Zn$_2$VS$_4$ [I-4, No. 82] was studied in optPBE-vdW, where its 589 nm reflectivity equals 26.85 %, its optical constant n at 589 nm equals 3.095, its k at 589 nm equals 0.395, its optical constant n at 193 nm equals 2.113 and its k at 193 nm equals 1.117.

Within DFT-LDA, tetragonal AgCuTh2As2O2 [P-4m2] is found to have a 589 nm reflectivity of 47.45 %, an optical constant n at 589 nm of 4.447, a k at 589 nm of 2.044, an optical constant n at 193 nm of 2.189 and a k at 193 nm of 1.860.

Zr$_4$MnFeZn$_2$ [P4/mmm, No. 123] (superlattice with a 1 + 1 repeat) was studied in DFT (PBEsol), where its 589 nm reflectivity equals 55.28 %, its optical constant n at 589 nm equals 3.360, its k at 589 nm equals 3.324, its optical constant n at 193 nm equals 1.147 and its k at 193 nm equals 2.182.

Within DFT (PBEsol), Nb$_5$V$_5$Pd$_2$ [Pmma, No. 51] (superlattice with a 2 + 2 repeat) is found to have a 589 nm reflectivity of 62.26 %, an optical constant n at 589 nm of 3.060, an optical constant n at 193 nm of 0.926 and a k at 193 nm of 2.392.

Within r2SCAN meta-GGA, TaWCo$_8$Cu$_2$ [P-4m2, No. 115] (superlattice with a 1 + 1 repeat) (remark: doubtful: a missing or small moment may come from starting with too little spin, or none) is found to have a 589 nm reflectivity of 60.33 %, an optical constant n at 589 nm of 3.441 and an optical constant n at 193 nm of 1.144.

AgBi [Pmma, No. 51] was studied in DFT (PBEsol), where its 589 nm reflectivity equals 69.75 %, its k at 589 nm equals 4.479, its optical constant n at 193 nm equals 0.766 and its k at 193 nm equals 1.948.

Within rSCAN, PtAg$_3$ [Pm-3m, No. 221] is found to have a 589 nm reflectivity of 60.84 %, an optical constant n at 589 nm of 1.831, a k at 589 nm of 3.269, an optical constant n at 193 nm of 1.141 and a k at 193 nm of 1.339.

Within r2SCAN meta-GGA, HfRhPdAg [Pmmm, No. 47] is found to have a 589 nm reflectivity of 59.37 %, an optical constant n at 589 nm of 5.689, a k at 589 nm of 3.356 and a k at 193 nm of 1.993.

Within DFT (PBEsol), ZrNbGa [P4/nmm, No. 129] is found to have a 589 nm reflectivity of 49.45 %, an optical constant n at 589 nm of 3.347, a k at 589 nm of 2.755, an optical constant n at 193 nm of 1.788 and a k at 193 nm of 1.931.

Within DFT (PBEsol), Sr2Ag2PBi [P3m1] is found to have a 589 nm reflectivity of 54.50 %, an optical constant n at 589 nm of 4.936, a k at 589 nm of 2.857, an optical constant n at 193 nm of 1.299 and a k at 193 nm of 1.880.

Within DFT (PBEsol), TaOF$_2$ [P4/mmm, No. 123] (remark: doubtful: two programs disagree under PBEsol) is found to have a 589 nm reflectivity of 79.34 % and a k at 589 nm of 1.083.

Th2CuAgP2O2 [P-4m2] was studied in DFT (PBEsol), where its 589 nm reflectivity equals 45.52 %, its optical constant n at 589 nm equals 4.516, its k at 589 nm equals 1.653, its optical constant n at 193 nm equals 2.215 and its k at 193 nm equals 1.947.